{"compound": "rutile-type TaO2", "system": "at 6 gigapascals", "method": "GGA-PBEsol", "DOS near EF (about ±0.2 eV) [states/eV per atom]": 0.383}
{"compound": "MoWC2", "space_group": "R-3m", "method": "GGA-PBEsol", "DOS near EF (about ±0.2 eV) [states/eV per atom]": 0.566, "mean magnitude of the group velocity on the Fermi surface [10⁵ m/s]": 6.250}
{"compound": "TaHfN2", "space_group": "P4/mmm", "method": "LAK", "DOS near EF (about ±0.2 eV) [states/eV per atom]": 0.365, "mean magnitude of the group velocity on the Fermi surface [10⁵ m/s]": 9.970}
{"compound": "VTiTa2C4", "space_group": "C2/m", "system": "under uniaxial strain of -2.4% in the [010] direction", "method": "GGA-PBE", "DOS near EF (about ±0.2 eV) [states/eV per atom]": 0.409, "strain energy per atom [meV/atom]": 9.575, "uniaxial stress σ (positive in tension) [GPa]": -12.58}